Q: What does HSE06-D3(BJ)//r2SCAN+rVV10 with a ωB97M-V cluster correction give for the etch step (*O)3Si(OH) + HCOOH(g) → (*O)2Si(OCHO)(OH) + *OH (HCOOH breaking the Si-O back bond) on α-cristobalite SiO$_2$(101) surface with 4.9 single silanols/nm² (1.63 nm² surface cell) (remark: r2SCAN+rVV10 missed its lab check on barriers)?
A: The forward barrier from the adsorbed state is 1.65 eV, the relative TS energy (separated reactants = 0) is 0.85 eV, the reverse barrier height is 0.20 eV and the overall reaction barrier, taken as the greatest climb from any state to one after it is 1.65 eV.

Task: estimate the ωB97M-V//r2SCAN+rVV10 with a CCSD(T) cluster correction result for the reaction Cl* + GeH4 → H* + GeH3Cl on Si(100)-(2×1), with one Cl on each dimer atom (1.18 nm² cell) (remark: r2SCAN+rVV10 missed its lab check on barriers).
Answer: E$_{TS}$ − E(separated reactants) 1.64 eV

Q: What does r2SCAN+rVV10 give for the reaction Si-C + H2 → Si-H + H-C of one molecule with one Si-C bond in amorphous SiC:H with a hydrogen content of 42 at.% (simulation cell Si$_{40}$C$_{44}$H$_{60}$) (at one 1.88 Å bond picked as typical, with the attacked Si bonded to 4 C, and the leaving C to 2 H and 2 Si at angles of 107°, 108° and 111° to the bond, with the molecule beside it, before it reacts) (remark: the glass is a bond-switching model)?
A: The distance between the attacked Si and the leaving C is 1.88 Å, the distance from the molecule-derived attacking H to the attacked Si site is 4.77 Å, the distance d(H–H) between the molecule's attacking atom and the atom being transferred is 0.75 Å and the r(leaving C···transferred H) is 3.41 Å.

Q: What does HSE06 (partly with r2SCAN force constants) + T-matrix and Boltzmann transport give for Mo on Al's site in alpha-Al2O3 [R-3c] (neutral, 3 unpaired electrons, 1e20 defects/cm³, averaged over directions) (remark: the same calculation in r2SCAN missed its lab check; leaves out scattering by the defect's spin or reorientation)?
A: The relative lowering of the 300 K lattice thermal conductivity is 21 % and the additional thermal resistivity at 300 K is 7.3 m K/kW.